DFT results

DFT-r2SCAN gives the cobalt iron vanadium nitride CoFeV6N8 (P3m1) a modulus of rigidity (G) of 217 GPa and an elastic modulus (E) of 524 GPa.

DFT-r2SCAN gives zircon-type CeSiO4 a modulus of rigidity (G) of 62 GPa and an elastic modulus (E) of 165 GPa.

DFT-r2SCAN predicts that TiAlSi (Cmcm) has a modulus of rigidity (G) of 99 GPa and an elastic modulus (E) of 236 GPa.

DFT-r2SCAN gives Cs3AsO (Cm) a modulus of rigidity (G) of 6 GPa and an elastic modulus (E) of 16 GPa.

DFT-r2SCAN gives the zirconium oxide ZrO2 (R-3) a modulus of rigidity (G) of 58 GPa and an elastic modulus (E) of 151 GPa. When ZrO2 (monoclinic, P21/c) is measured, the shear modulus is 97 GPa (polycrystal, extrapolated to zero porosity). When ZrO2 (phase not stated) is measured, the Young's modulus is 190 GPa (298 K).

DFT-r2SCAN predicts that the calcium uranium oxide Ca3UO6 (P2_1/c) has a modulus of rigidity (G) of 53 GPa and an elastic modulus (E) of 137 GPa.

r2SCAN+rVV10 gives the tin oxide Sn5O8 (P2_1/c) a modulus of rigidity (G) of 50 GPa and an elastic modulus (E) of 119 GPa.

DFT-r2SCAN gives Al4Zn4Ir10CsAs2 (P4/mmm) a modulus of rigidity (G) of 67 GPa and an elastic modulus (E) of 165 GPa.

r2SCAN+rVV10 predicts that the gallium aluminum arsenide GaAl4As5 (Cmc2_1) has a modulus of rigidity (G) of 44 GPa.

DFT-r2SCAN gives the lithium titanium nitride Li2TiN2 (I4_1/acd) a modulus of rigidity (G) of 50 GPa and an elastic modulus (E) of 124 GPa.

DFT-r2SCAN gives the copper manganese sulfide CuMnS2 (Pnma) a modulus of rigidity (G) of 31 GPa and an elastic modulus (E) of 82 GPa.

DFT-r2SCAN gives Ba2Zn7As6O24 (P-3) a modulus of rigidity (G) of 10 GPa and an elastic modulus (E) of 28 GPa.

DFT-r2SCAN predicts that K2CuHgInS4 (C2/c) has a modulus of rigidity (G) of 9 GPa and an elastic modulus (E) of 23 GPa.

DFT-r2SCAN gives Nb4AlYSr3SiO14 (P2_1) a modulus of rigidity (G) of 51 GPa and an elastic modulus (E) of 134 GPa.

DFT-PBEsol predicts that Mo3Ti8Ge4C9 (R-3m) has a modulus of rigidity (G) of 136 GPa and an elastic modulus (E) of 336 GPa.

DFT-r2SCAN gives the manganese rhodium gold silicide Mn5Rh4Au4Si (Cmmm) a modulus of rigidity (G) of 61 GPa and an elastic modulus (E) of 162 GPa.

DFT-PBEsol gives the mercury rhodium oxide HgRhO2 (R-3m) a modulus of rigidity (G) of 29 GPa and an elastic modulus (E) of 78 GPa.

DFT-r2SCAN gives the Ti-Tc-Fe compound Ti2TcFe (P4/mmm) a modulus of rigidity (G) of 59 GPa and an elastic modulus (E) of 157 GPa.

r2SCAN+rVV10 predicts that BeCs2SiTe4 (C2) has a modulus of rigidity (G) of 7 GPa and an elastic modulus (E) of 18 GPa.

r2SCAN+rVV10 predicts that La2NiBi (Pnma) has a modulus of rigidity (G) of 29 GPa and an elastic modulus (E) of 74 GPa.

DFT-r2SCAN gives Ti20SbS36 (P-3m1) a modulus of rigidity (G) of 28 GPa and an elastic modulus (E) of 69 GPa.

DFT-r2SCAN predicts that HfGeTe (P4/nmm) has a modulus of rigidity (G) of 33 GPa and an elastic modulus (E) of 78 GPa.

DFT-r2SCAN gives the yttrium germanide Y15Ge32 (P321) a modulus of rigidity (G) of 44 GPa and an elastic modulus (E) of 112 GPa.

DFT-r2SCAN gives the W-Al compound W8Al (I4/mmm) a modulus of rigidity (G) of 133 GPa and an elastic modulus (E) of 346 GPa.